[r2SCAN] perfect crystal of bcc Mo, pulled normal to (112) at 0 K with the lateral lattice held and no shear, in its smallest cell, which allows no slip: mean lateral stress (at the highest normal stress, tension positive) = 31.4 GPa